Simulation summary

We ran RPBE on a single Co adatom on unpassivated Ti-terminated TiN(111) (remark: the same calculation in r2SCAN+rVV10 missed its lab check on metal adatoms; functionals disagree on its spin; the slab's magnetism may be an artefact) and found that its E_ads (vs. isolated atom, negative = bound) is -3.961 eV. When a single Cu adatom on W(110) with Ir in a quarter of its top layer is calculated with r2SCAN+rVV10 (remark: this method missed its lab check on metal adatoms; the added element's arrangement is assumed), the E_ads (vs. isolated atom, negative = bound) is -3.912 eV. When a single Co adatom on one layer of pseudomorphic Ag on Ru(0001) is calculated with DFT-PBEsol (remark: the same calculation in r2SCAN+rVV10 missed its lab check on metal adatoms; the added element's arrangement is assumed), the E_ads (vs. isolated atom, negative = bound) is -2.850 eV. When a single Ru adatom on one layer of pseudomorphic Ag on Mo(110) is calculated with r2SCAN+rVV10 (remark: this method missed its lab check on metal adatoms; the clean slab's structure differs between functionals; the added element's arrangement is assumed), the E_ads (vs. isolated atom, negative = bound) is -3.057 eV. When a single Cu adatom on monolayer MoS2 under 3% of biaxial tension is calculated with DFT-PBEsol (remark: the same calculation in r2SCAN+rVV10 missed its lab check on metal adatoms), the E_ads (vs. isolated atom, negative = bound) is -1.935 eV. When a single Mo adatom on one layer of pseudomorphic Ir on Rh(111) is calculated with r2SCAN+rVV10 (remark: this method missed its lab check on metal adatoms; the program warned about an electronic state; the slab's magnetism may be an artefact; the added element's arrangement is assumed), the E_ads (vs. isolated atom, negative = bound) is -4.952 eV. When the Ru monomer on Ta(110) with a quarter of the first-layer atoms replaced by Au is calculated with DFT-PBEsol (remark: the same calculation in r2SCAN+rVV10 missed its lab check on metal adatoms; the added element's arrangement is assumed), the E_ads (vs. isolated atom, negative = bound) is -7.172 eV. We ran r2SCAN+rVV10 on a single Mo adatom on Cu(111) with Ag in a quarter of its top layer (remark: this method missed its lab check on metal adatoms; the added element's arrangement is assumed) and found that its E_ads (vs. isolated atom, negative = bound) is -2.741 eV. When a single W adatom on bare β-Mo2N(001) is calculated with RPBE (remark: the same calculation in r2SCAN+rVV10 missed its lab check on metal adatoms; the adatom is metastable, as it's lower once it enters or rearranges the surface), the E_ads (vs. isolated atom, negative = bound) is -4.709 eV. We ran r2SCAN+rVV10 on an isolated Mo adatom on Ir(111) covered with 0.25 ML of I (remark: this method missed its lab check on metal adatoms; the adatom is metastable, as it's lower once it enters or rearranges the surface; the slab's magnetism may be an artefact; the added element's arrangement is assumed) and found that its E_ads (vs. isolated atom, negative = bound) is -5.335 eV. We ran r2SCAN+rVV10 on Cu/Co(0001) (single adatom, 3% biaxial compression) (remark: this method missed its lab check on metal adatoms) and found that its E_ads (vs. isolated atom, negative = bound) is -3.351 eV. When an individual Co adatom on the (2×1) reconstruction of Si(100) with all dimer atoms singly H-terminated is calculated with HSE06+D3(BJ)//r2SCAN+rVV10 (remark: the same calculation in r2SCAN+rVV10 missed its lab check on metal adatoms; it lies within the top layers, so is no ordinary adatom), the E_ads (vs. isolated atom, negative = bound) is -2.085 eV.